Q: What does ωB97M-V/SMD//B3LYP-D4 with no outer waters give for [TeF<sub>3</sub>(OH)<sub>2</sub>]⁻(aq) (distorted tetragonal pyramidal, singlet)?
A: The ε<sub>HOMO</sub> is -10.108 eV, the LUMO energy (may be a diffuse state) is 0.718 eV, the implicit solvation energy is -256.5 kJ mol⁻¹ and the total dipole moment (COM origin) is 1.44 D.

Task: estimate the ωB97M-V/SMD//B3LYP-D4 with no outer waters result for [MgBr(H<sub>2</sub>O)<sub>5</sub>]⁺(aq) (geometry: octahedral, multiplicity: 1).
Answer: ε<sub>HOMO</sub> -9.275 eV, LUMO energy (may be a diffuse state) 0.391 eV, implicit solvation energy -359.8 kJ mol⁻¹ and total dipole moment (COM origin) 15.73 D

Task: estimate the ωB97M-V/SMD//B3LYP-D4 with no outer waters result for [As(C<sub>2</sub>O<sub>4</sub>)(OH)<sub>2</sub>]⁻(aq) (seesaw, singlet, ligand bound by 2 carboxyl O; ligand, in any protonation state: oxalate).
Answer: ε<sub>HOMO</sub> -9.544 eV, LUMO energy (may be a diffuse state) 1.033 eV, implicit solvation energy -298.1 kJ mol⁻¹ and total dipole moment (COM origin) 14.29 D

Q: What does ωB97M-V/SMD//B3LYP-D4 with no outer waters give for [Ag(C<sub>5</sub>H<sub>7</sub>O<sub>2</sub>)(OH)]⁻(aq) (linear, singlet, ligand bound by 1 C; ligand, in any protonation state: acetylacetonate)?
A: The ε<sub>HOMO</sub> is -8.568 eV, the LUMO energy (may be a diffuse state) is 0.734 eV, the implicit solvation energy is -251.5 kJ mol⁻¹ and the total dipole moment (COM origin) is 4.04 D.

Q: What does ωB97M-V/SMD//B3LYP-D4 with no outer waters give for aqueous [Hg(HSO4)(H2O)5]⁺ (octahedral, singlet, ligand bound by 1 sulfuryl O, protonated at sulfuryl O; ligand, in any protonation state: sulfate)?
A: The ε<sub>HOMO</sub> is -10.580 eV, the LUMO energy (may be a diffuse state) is -0.405 eV, the implicit solvation energy is -517.6 kJ mol⁻¹ and the total dipole moment (COM origin) is 23.38 D.

Task: estimate the ωB97M-V/SMD//B3LYP-D4 with no outer waters result for aqueous [MoO(C6H4O2)(C6H5O2)2] (distorted octahedral, singlet, ligand bound by 4 phenolic O and 1 phenolic OH, protonated at coordinated phenolic O and phenolic O; ligand, in any protonation state: catecholate).
Answer: ε<sub>HOMO</sub> -8.245 eV, LUMO energy (may be a diffuse state) -1.537 eV, implicit solvation energy -69.4 kJ mol⁻¹ and molecular dipole moment 10.29 D

Q: What does ωB97M-V/SMD//B3LYP-D4 with no outer waters give for MoO<sub>2</sub>(C<sub>3</sub>H<sub>2</sub>O<sub>4</sub>)(C<sub>3</sub>H<sub>3</sub>O<sub>4</sub>)(OH)²⁻ (aq) (distorted octahedral, singlet, ligand bound by 3 carboxyl O, protonated at carboxyl O; ligand, in any protonation state: malonate)?
A: The ε<sub>HOMO</sub> is -9.942 eV, the LUMO energy (may be a diffuse state) is 0.123 eV, the implicit solvation energy is -687.6 kJ mol⁻¹ and the total dipole moment (COM origin) is 4.65 D.

Task: estimate the ωB97M-V/SMD//B3LYP-D4 with no outer waters result for WOF<sub>3</sub>(OH)<sub>2</sub>²⁻ (aq) (spin-1/2 octahedral complex).
Answer: ε<sub>HOMO</sub> -7.032 eV, LUMO energy (may be a diffuse state) 1.032 eV, implicit solvation energy -903.3 kJ mol⁻¹ and total dipole moment (COM origin) 5.94 D